According to r2SCAN-L, GeSi3 [P-4m2] (+2.4% uniaxial strain along [100], other dimensions held) has a strain-induced change in total energy of 6.524 meV per atom and a longitudinal stress in uniaxial tension (+) or compression (−) of 4.171 GPa.
According to rev-vdW-DF2, zirconium trisulfide [P2_1/m, #11] (+2.25% strain along [100], no Poisson relaxation) has a strain-induced change in total energy of 3.233 meV per atom and a longitudinal stress in uniaxial tension (+) or compression (−) of 2.139 GPa.
At the PBEsol+D3(BJ) level, α-silver gallium oxide [R-3m, #166] (sheared by +1.5% between the [11-20] and [0001] axes) shows a strain-induced change in total energy of 0.110 meV per atom and a shear component of the stress tensor of 0.200 GPa.
At the rVV10 level, vanadium pentasulfide [P2_1/m, #11] (+0.5% biaxial strain parallel to (001)) shows a strain-induced change in total energy of 0.255 meV per atom and a mean biaxial stress (tension positive) of 0.428 GPa.
At the AM05+SOC level, cubic antiperovskite SnCa3O (-4.5% [111] uniaxial strain) shows a strain-induced change in total energy of 18.58 meV per atom and a longitudinal stress in uniaxial tension (+) or compression (−) of -5.982 GPa.
At the BEEF-vdW level, Mo2WSTe3Se2 [Cm, #8] (-3% biaxial strain parallel to (001)) shows a strain-induced change in total energy of 24.01 meV per atom and a mean biaxial stress (tension positive) of -5.302 GPa.
According to DFT (PBEsol), Zn5Se4Te [I-4m2] (-1% biaxial strain in the (100) plane) has a strain-induced change in total energy of 1.691 meV per atom and a mean biaxial stress (tension positive) of -1.163 GPa.
According to DFT (r2SCAN), YLa3S6 [P3m1, #156] (-1.5% (11-20) biaxial strain, out-of-plane dimension fixed) has a strain-induced change in total energy of 5.015 meV per atom and a mean biaxial stress (tension positive) of -2.126 GPa.
At the PET-OMat-S (machine-learned potential) level, C16 NiZr2 (+0.75% [110] uniaxial strain) shows a strain-induced change in total energy of 0.058 meV per atom and a longitudinal stress in uniaxial tension (+) or compression (−) of 0.126 GPa.
According to DFT (PBEsol), bct silicon [I4/mmm, #139] (-0.75% [001] uniaxial strain) has a strain-induced change in total energy of 0.626 meV per atom and a longitudinal stress in uniaxial tension (+) or compression (−) of -1.258 GPa.
At the PET-MAD-S 1.6 (machine-learned potential) level, zinc-blende boron phosphide (-0.8% [001] uniaxial strain) shows a strain-induced change in total energy of 0.672 meV per atom and a longitudinal stress in uniaxial tension (+) or compression (−) of -2.331 GPa.
According to DFT (PBEsol), ZnCuAgSiSe4 [I-4, #82] (+1% biaxial strain parallel to (100)) has a strain-induced change in total energy of 0.952 meV per atom and a mean biaxial stress (tension positive) of 0.686 GPa.
At the DFT (r2SCAN) level, RhAcH6 [R-3m, #166] (-1% biaxial strain parallel to (0001)) shows a strain-induced change in total energy of 0.931 meV per atom and a mean biaxial stress (tension positive) of -1.495 GPa.
At the PET-OMAD-S (machine-learned potential) level, ZnMgSSe [P-4m2, #115] (+3% biaxial strain parallel to (001)) shows a strain-induced change in total energy of 7.430 meV per atom and a mean biaxial stress (tension positive) of 1.729 GPa.
According to DFT (PBEsol), Al2PAs [P3m1, #156] (-1.5% [0001] uniaxial strain) has a strain-induced change in total energy of 2.194 meV per atom and a longitudinal stress in uniaxial tension (+) or compression (−) of -2.159 GPa.
At the SevenNet-0 (machine-learned potential) level, NiWO4 [P2/c] (+2% biaxial strain in the (001) plane, other dimensions held) (remark: not the ground state) shows a strain-induced change in total energy of 8.038 meV per atom and a mean biaxial stress (tension positive) of 5.547 GPa.
According to DFT (r2SCAN), cadmoselite (cadmium selenide) (-1.5% [11-20] uniaxial strain) has a strain-induced change in total energy of 0.957 meV per atom and a longitudinal stress in uniaxial tension (+) or compression (−) of -0.645 GPa.
At the optB88-vdW level, Sn3TiS3Se5 [P3m1, #156] (-0.8% [1-100] uniaxial strain) shows a strain-induced change in total energy of 0.440 meV per atom and a longitudinal stress in uniaxial tension (+) or compression (−) of -0.827 GPa.
At the DFT (PBEsol) level, GaAgSe2O8 [C2/m, #12] (-3% biaxial strain parallel to (001)) shows a strain-induced change in total energy of 10.13 meV per atom and a mean biaxial stress (tension positive) of -4.132 GPa.
According to DFT (r2SCAN), Cd2MgS2Se [I-4m2, #119] (+1.6% biaxial strain parallel to (001)) has a strain-induced change in total energy of 1.702 meV per atom and a mean biaxial stress (tension positive) of 0.695 GPa.
According to rVV10, Sn3S5Se [P31m, #157] (+0.75% biaxial strain parallel to (0001)) has a strain-induced change in total energy of 1.030 meV per atom and a mean biaxial stress (tension positive) of 0.902 GPa.
According to vdW-DF3-opt2, AlFe4VSi2 [R-3m, #166] (-2.25% biaxial strain parallel to (10-10)) has a strain-induced change in total energy of 17.87 meV per atom and a mean biaxial stress (tension positive) of -12.35 GPa.
According to DFT (PBEsol), AlScN2 [P3m1, #156] (-2.25% strain along [11-20], no Poisson relaxation) has a strain-induced change in total energy of 5.541 meV per atom and a longitudinal stress in uniaxial tension (+) or compression (−) of -6.410 GPa.
According to Tersoff (force field), bromellite (beryllium oxide) (-1% biaxial strain parallel to (10-10)) has a strain-induced change in total energy of 2.434 meV per atom and a mean biaxial stress (tension positive) of -5.364 GPa.